First-principles data

O substituting for one Si atom at a depth of 0.4 Å in Si-terminated ZrSi2(021), axes c < a < b, O relaxes off the site by BEEF-vdW on rescaled rev-vdW-DF2 geometries (remark: the same calculation in rev-vdW-DF2 missed its lab check on pure metals) => substitution energy of O for Si (O referenced to gas-phase H2O minus H2, Si to solid Si) -0.82 eV, impurity segregation energy, E(this site) − E(same site type 5.3 Å deep) -2.78 eV